Calculated properties

GaMg$_2$Y$_3$ [No. 164] by SevenNet-l3i5 (machine-learned potential) => shear modulus (Hill average) 17.79 GPa, Young's modulus (Hill average) 47.51 GPa, elastic constant C11 78.71 GPa, elastic constant C12 38.60 GPa, elastic constant C13 27.26 GPa, elastic constant C33 88.75 GPa
AlCo$_8$Ti$_3$ [No. 156] by MACE-MPA-0 (machine-learned potential) => shear modulus (Hill average) 56.54 GPa, Young's modulus (Hill average) 153.7 GPa, elastic constant C11 290.9 GPa, elastic constant C12 148.8 GPa, elastic constant C13 123.1 GPa, elastic constant C33 271.6 GPa
AsRhS [No. 31] by r2SCAN meta-GGA => shear modulus (Hill average) 87.93 GPa, Young's modulus (Hill average) 220.8 GPa, Poisson's ratio (Hill average) 0.255, longitudinal speed of sound in a polycrystal 6.226 km/s, transverse speed of sound in a polycrystal 3.568 km/s
Al$_3$Ca$_3$O$_{14}$SbSn$_2$ [No. 150] by MACE-MPA-0 (machine-learned potential) => shear modulus (Hill average) 23.29 GPa, Young's modulus (Hill average) 64.46 GPa, elastic constant C11 109.3 GPa, elastic constant C12 81.63 GPa, elastic constant C13 66.61 GPa, elastic constant C33 201.6 GPa